Computed values

## alpha-Al2O3 in R-3c, N on O's site next to a vacancy of O, charge 0, spin 1/2, about C1 symmetry, nucleus: Al with 5 O at 1.85 to 1.94 Å, with the most spin
HSE results
remark: the isotropic part lacks core polarization
²⁷Al Fermi contact coupling A_iso: 211 MHz
axial hyperfine coupling constant b of ²⁷Al with A∥ = a + 2b: 16.3 MHz

## wurtzite aluminum nitride, As on the N site, charge +3, spin 1/2, about C1 symmetry, nucleus: Al with 4 N at 1.86 to 1.91 Å, 4.97 Å from the atom with the most spin
PBEsol on HSE06 geometries results
remark: the isotropic part lacks core polarization
²⁷Al Fermi contact coupling A_iso: 9.87 MHz
axial hyperfine coupling constant b of ²⁷Al with A∥ = a + 2b: 2.22 MHz